Q: What does r2SCAN+D3(BJ) give for a sheet of In6Se5S (uniaxial Δa/a0 = -2%, with a the shortest lattice vector)?
A: The electron effective mass is 0.21 m_e.

Task: estimate the GGA-PBEsol result for ordered Hf0.25Zr0.75Se2 (space group Amm2, No. 38) (remark: doubtful: the gap is so narrow that the bands may be inverted).
Answer: electron effective mass 0.53 m_e

Q: What does GGA-PBEsol give for InBAlN3 (space group P21, No. 4)?
A: The electron effective mass is 0.37 m_e.

Task: estimate the r²SCAN result for ordered Ge0.5Si0.5O2 (space group P321, No. 150) (-2.4% equibiaxial strain in (0001)).
Answer: electron effective mass 0.56 m_e

Task: estimate the DFT-LDA result for Al3As2Sb (space group P3m1) (+1% biaxial strain in the (0001) plane).
Answer: electron effective mass 0.19 m_e

Task: estimate the r²SCAN result for petedunnite (CaZnSi2O6) (space group C2/c, No. 15) (+0.75% shear deformation between [100] and [010]).
Answer: electron effective mass 0.42 m_e

Task: estimate the GGA-PBE result for ScGa2AlO6 (scandium gallium aluminum oxide) (space group Cm, No. 8) (under 2.5 GPa pressure).
Answer: electron effective mass 0.34 m_e

Q: What does GGA-PBE give for BaPbTiSnO6 (space group P42/mmc, No. 131) (uniaxially strained by -1.6% along [001])?
A: The electron effective mass is 0.80 m_e.

Task: estimate the PBEsol+U result for MgHgZnTe3 (magnesium mercury zinc telluride) (space group Imm2, No. 44) (uniaxially strained by -2% along [010]).
Answer: electron effective mass 0.07 m_e

Task: estimate the GLLB-SC result for Mo2Se3Te (space group P3m1) (-2.4% biaxial strain in the (0001) plane).
Answer: electron effective mass 0.44 m_e

Task: estimate the GGA-PBE result for ferruccite (NaBF4) (space group Cmcm) (+3.6% shear strain between [010] and [001]).
Answer: electron effective mass 0.64 m_e

Q: What does r²SCAN give for ordered Ge0.25Si0.75O2 (space group Immm, No. 71)?
A: The electron effective mass is 0.40 m_e.